DFT results

tetragonal As2 K1 Rh2 (I4/mmm) / r2SCAN meta-GGA (remark: without LO-TO splitting) / highest phonon wavenumber at q = 0 (without LO–TO splitting): 268 cm-1
monoclinic Fe1 La1 O6 Sn1 Sr1 (Pc) / r2SCAN+U (remark: without LO-TO splitting) / highest phonon wavenumber at q = 0 (without LO–TO splitting): 702 cm-1
ZnPtF6 (P-31c) / r2SCAN meta-GGA (remark: without LO-TO splitting) / highest phonon wavenumber at q = 0 (without LO–TO splitting): 644 cm-1
Sr3TaP3O (Pnma) / r2SCAN+rVV10 (remark: without LO-TO splitting) / highest phonon wavenumber at q = 0 (without LO–TO splitting): 676 cm-1